First-principles data

Crystal	Functional	Remark	Transition-state Ta–O bond length for the bond being broken [Å]	Imaginary frequency of the transition state (magnitude, rigid slab) [cm-1]	net charge on the adsorbate at the saddle point (Bader partitioning) [e]	ZPVE correction to the forward barrier height [eV]
Ta(CH3OH)(CH3O)N* decomposition to Ta(CH3O)N* and CH3OH* over the N-terminated (10-11) facet of epsilon-TaN	rev-vdW-DF2	the barrier may be far too high, as the path may not begin at the reactant's lowest pose	3.32	71	0.03	-0.07